DFT results

Cu3Au (110)/ScAlO3 (001) / r²SCAN+rVV10 / minimum distance across the interface d_min 1.92 Å / interface dipole Δ 0.21 eV
AlxGa1−xSb (x = 0.0625)/InxAl1−xAs (x = 0.9375) heterojunction on GaAs0.1875Sb0.8125(001) / HSE06 + SOC / conduction band offset E_c(In0.9375Al0.0625As) − E_c(Al0.0625Ga0.9375Sb) -0.914 eV / valence band offset E_v(Al0.0625Ga0.9375Sb) − E_v(In0.9375Al0.0625As) 0.658 eV / calculated energy gap of Al0.0625Ga0.9375Sb 0.697 eV / calculated energy gap of In0.9375Al0.0625As 0.441 eV